Task: estimate the r²SCAN with semicore states result for an O atom (bonded to 3 Ga at 1.83 to 2.05 Å) in amorphous Ga-Zn-O with Ga:Zn = 5:1 (defect-free, melt-quenched sample 6) (remark: such values missed their lab check; a learned potential made the glass).
Answer: C_Q(¹⁷O) 5.83 MHz

Task: estimate the r²SCAN result for a Zn atom (bonded to 4 O; 3.71 Å from the defect) at interstitial H (charge -1; as a hydroxyl; nearest metals Zn at 2.5 Å, Zn at 2.5 Å, Zn at 2.6 Å, Zn at 2.7 Å and In at 2.9 Å) in amorphous In-Zn-O with In:Zn = 1:5 (remark: not checked against measurements; a learned potential made the glass; it may ionize in a larger cell; metals trap two of the electrons, and in HSE06 such forms are almost never as stable as charge +1; includes a lasting rearrangement of the glass; without the cell's charged background, about 0.2 eV higher per unit of positive charge; with the core hole its sign may differ).
Answer: ΔE_B(Zn 1s, initial state) with respect to the pristine-film Zn average -0.04 eV and Zn 1s BE shift (initial state only, same atom, defective minus pristine) 0.00 eV

Q: What does HSE06 on r²SCAN geometries give for Ca interstitial in a-Zn2SiO4 (charge state q = 0, lowest-energy site per supercell, averaged over supercells) (remark: not checked against measurements; a learned potential made the glass; charge or spin leaves the guest in some cells; the glass settled further in some cells)?
A: The E_sol (ref. free Ca atom) is -4.29 eV.

Q: What does transition-state theory on HSE06-D3(BJ)//r²SCAN+rVV10 give for the reaction O-H* + B(NMe2)3 → O-B(NMe2)2* + HNMe2 (first ligand exchange) on SiO2(101) (α-cristobalite, 4.9 single silanols/nm²) (1.63 nm² supercell) (remark: r2SCAN+rVV10 missed its lab check on barriers; a lower path may exist)?
A: The log10 k for the surface reaction of the adsorbed reactant (k in s⁻¹, 100 °C) is 3.2, the log10 k for the surface reaction of the adsorbed reactant (k in s⁻¹, 200 °C) is 5.1, the log10 k for the surface reaction of the adsorbed reactant (k in s⁻¹, 300 °C) is 6.4 and the log10 k for the surface reaction of the adsorbed reactant (k in s⁻¹, 400 °C) is 7.3.

Q: What does RPBE//r²SCAN+rVV10 give for the etch step CCl4(g) → CCl3 (on 2 Rh) + Cl (on 3 Rh), where the CCl3 is held only through its Cl, with no bond from its C to the surface (CCl4 breaking its C-Cl bond) on adsorbate-free Rh(111) (0.99 nm² surface cell) (remark: not checked against measurements; its electronic state is in doubt; r2SCAN+rVV10's magnetism here may be an artefact)?
A: The energy barrier from the adsorbed state is 0.04 eV, the transition-state energy vs. reactants at infinite separation is 0.55 eV and the overall barrier (largest rise from any state to a later one) is 0.55 eV.

Q: What does rev-vdW-DF2 give for the surface reaction CHNH* → HCN* + H* on aluminum-terminated D023-ZrAl3(110) (remark: not checked against measurements)?
A: The reaction energy for separately adsorbed reactants and products is 0.13 eV.

Task: estimate the r²SCAN result for an In atom (bonded to 5 O and 1 H; to 5 O without the defect; 2.25 Å from the defect) at an O vacancy with one H 4.1 Å away (charge +1; as H on metal; the missing O was bonded to 2 Ga and 1 Zn; the metals nearest to the vacant site are Zn at 2.0 Å, Ga at 2.5 Å, Ga at 3.3 Å, In at 3.6 Å and In at 3.7 Å) in a-InGaZnO4 (low density, 4.75 g/cc) (remark: such values missed their lab check, which had only other elements; a learned potential made the glass; includes a lasting rearrangement of the glass).
Answer: ¹¹⁵In quadrupolar coupling constant C_Q 147 MHz and asymmetry parameter of the nuclear quadrupole interaction 0.78

Task: estimate the ωB97X-D3(BJ) result for gaseous MoCl5(hmds) (name: (bis(trimethylsilyl)amido)pentachloromolybdenum).
Answer: smallest molybdenum–chlorine internuclear separation (central atom to ligand) 2.280 Å, longest Mo(center)–Cl(ligand) distance 2.369 Å, Mo–N distance 1.831 Å, smallest ∠(Cl–Mo–Cl) 79 degrees, ∠(Cl–Mo–Cl)_max 161 degrees and smallest angle between Mo–Cl and Mo–N bonds at the same Mo atom 83 degrees

Task: estimate the LAK on r²SCAN geometries result for an O atom (bonded to 1 In and 3 Zn; 3.30 Å from the defect) at an O vacancy (charge 0; the missing O was bonded to 3 In and 1 Zn; nearest metals Zn at 1.9 Å, In at 1.9 Å, In at 2.1 Å, In at 2.3 Å and Ga at 3.3 Å) in amorphous In-Ga-Zn-O (In:Ga:Zn = 2:1:3) (remark: such values missed their lab check; a learned potential made the glass).
Answer: C_Q(¹⁷O) -1.17 MHz

Task: estimate the PBEsol ΔSCF on r²SCAN geometries result for an O atom (bonded to 1 Al at 1.71 Å and 2 Zr at 1.99 to 2.74 Å; bonded to the added Al; 2.1 Å into the monoclinic ZrO2(010) from the electrode's outer plane) at Al on Ti's site (1.0 Å outside the electrode's outer plane) in a stack of m-ZrO2(010) with TiN(001) top and bottom electrodes and 5.5 additional O atoms per nm² (remark: atoms' shifts narrowly missed their lab check; one small model of the interface; atoms move off their sites; the shift's zero is unsure by a few tenths of an eV).
Answer: O 1s BE shift (zero at the mean line of defect-free monoclinic ZrO2(010), 3–5.5 Å from the metal) -0.26 eV, initial-state component of the O 1s CLS vs. the mean line in pristine m-ZrO2(010) at 3–5.5 Å from the metal -0.44 eV and screening part of the O 1s XPS chemical shift, measured from the mean line position 3–5.5 Å away from the metal in (010)-oriented monoclinic ZrO2 with the defect absent 0.18 eV

Q: What does r²SCAN ΔSCF give for an In atom (neighbours O at 2.14, 2.19, 2.23, 2.27 and 2.50 Å; H at 1.79 Å; nearest metal In at 3.30 Å; 1.79 Å from the defect) at interstitial H (charge -1; as H on metal; nearest metals In at 1.8 Å, In at 2.2 Å, In at 2.8 Å, In at 3.0 Å and In at 3.3 Å) in amorphous In-Zn-O with In:Zn = 5:1 (remark: not checked against measurements; a learned potential made the glass; the structure isn't a minimum in HSE06; usually not the lowest form at this charge; without the cell's charged background, about 0.2 eV higher per unit of positive charge)?
A: The core-electron binding energy shift ΔCEBE of In 3d from the In mean in the defect-free film is -0.09 eV.

Q: What does HSE give for a regular N atom near the interface of Si4O5N2 on Si(001) (0.1 Å into the amorphous Si4O5N2 from interface 2, total charge +1, reaction: H in a bond of the channel → H on the interface's N) (remark: one path at one site in one model; the reactants have a lower arrangement; not checked against measurements)?
A: The forward reaction barrier is 1.36 eV and the energy of the final state relative to the initial state is -0.62 eV.